DFT results

r2SCAN meta-GGA gives cleavage along the (10-11) plane of molybdenum phosphide MoP (P-6m2) (structure type: WC, bulk layer spacing at the cut: 1.75 Å, terminations of the two faces: Mo/P) a broken-bond density of 21.9 per nm² and a longitudinal modulus along the plane normal of 461 GPa.